Simulation summary

compound	symmetry	system	functional	remark	result
a-Si3N4 with 4.3 NH2/nm² and 4.3 NH/nm²	-	reaction Si(OH)(OtBu)3 → C12H27O4Si* + H* (by O-H scission, opening one of the surface's Si-N bonds; Si(OH)(OtBu)3 = tris(tert-butoxy)(hydroxy)silane), lateral cell area 1.16 nm², under 10 Pa of gas	transition-state theory on r2SCAN+rVV10	this method missed its lab check on sticking probabilities; a lower path may exist; crowded by its periodic images; its edge-sharing tetrahedra may be unusually reactive; one patch of a glass that a learned potential made; the slab has a lower form	k_B T² d ln k/dT for the reaction from the adsorbed state at 250 °C 0.90 eV; log10 A (s⁻¹), reaction from the adsorbed state, 250 °C 12.6; lg(k/s⁻¹) for the reaction starting from the adsorbed state, 250 °C 4.0; log10 k_r (reverse reaction, k_r in s⁻¹) at 250 °C 0.9; base-10 logarithm of the per-site forward rate in s⁻¹ at 250 °C, assuming no reverse reaction 1.5
a 4-atom Ru cluster on monolayer MoS2	-	unreacted with the surface	rev-vdW-DF2	the same calculation in r2SCAN+rVV10 missed its lab check	energy of the heaped or upright form less the flat-lying form -0.98 eV
copper (Cu)	Fm-3m, No. 225	step running along the [001] direction on the (110) facet, unreconstructed, monatomic step, from vicinal (650), terrace width 13.9 Å	GGA-PBEsol	the same calculation in r2SCAN+rVV10 missed its lab check	energy to form one repeat length of step edge 159 meV; ledge energy per unit length 44.6 meV/Å
gas-phase reaction Ag(hfac) → Ag + hfac	-	hfac: hexafluoroacetylacetonato	ωB97M(2)//PBE0-D3(BJ)	not checked against measurements	BDE at 298 K 288.6 kJ mol⁻¹